{"compound": "trigonal CF₂Mo₂", "space_group": "P3̄m1", "method": "r2SCAN+D4", "largest atomic moment [μB]": 0.83, "magnetisation [T]": 0.00, "lead of parallel spins over the best other order [meV per magnetic atom]": -66}
{"compound": "monoclinic GeMn₂O₁₂Ti₃", "space_group": "C2/m", "method": "r2SCAN+U", "largest atomic moment [μB]": 2.61, "magnetisation [T]": 0.00, "lead of parallel spins over the best other order [meV per magnetic atom]": -4}